Calculated properties

NbRe2Sb [Fm-3m] by r2SCAN+rVV10 => net moment 0.00 μB/atom
TlGaSnSe4 [I222] by r2SCAN => net moment 0.00 μB/atom
Li2ZrF6 [P42/mnm] by r2SCAN => net moment 0.00 μB/atom
V5B4S4 [Imm2] by PBE => net moment 0.00 μB/atom
Ac2CuTiO6 [P21/c] by r2SCAN+U => net moment 0.00 μB/atom
Nb(BO3)(TeO3) [Pc] by HSE06 => net moment 0.00 μB/atom
CaPb2TeO6 [C2/c] by r2SCAN => net moment 0.00 μB/atom
Ti2TaMnOs4 [I4/mmm] by r2SCAN => net moment 0.47 μB/atom
Fe2Hf5O12 [P-1] by PBE => net moment 0.00 μB/atom
manganese(IV) oxide (MnO2) [P6_3/m] by r2SCAN+U => net moment 0.00 μB/atom
PbCu2O2 [C2/c] by PBE => net moment 0.00 μB/atom
Ar2K3F3 [I4/mmm] by r2SCAN+rVV10 => net moment 0.00 μB/atom